First-principles data

When BaCo₂Ge₂ (barium cobalt germanide) (I4/mmm) is calculated with PBEsol, the volume is 19 A^3/atom. When CaTl₂I₄ (calcium thallium iodide) (C2/m) (under 2 GPa pressure) is calculated with LDA, the volume is 34 A^3/atom. When AlAsSiS (P3m1) is calculated with rVV10, the volume is 23 A^3/atom. When Mg₃Hg₂Te₅ (magnesium mercury telluride) (R3m) (under 4 GPa pressure) is calculated with HSE06, the volume is 32 A^3/atom. When TiCoGe (titanium cobalt germanide) (P6̄2m) is calculated with r2SCAN+rVV10, the volume is 13 A^3/atom. We ran PET-OMAD-S (machine-learned potential) on Be₄Li₂NaKP₄ (C2/m) and found that its volume is 16 A^3/atom. When Re₄S₃Se₅ (P3m1) is calculated with HSE06+D3(BJ), the volume is 17 A^3/atom. We ran PBEsol on Sc₂ZnO₄ (scandium zinc oxide) (R3m) (under 4 GPa pressure) and found that its volume is 12 A^3/atom.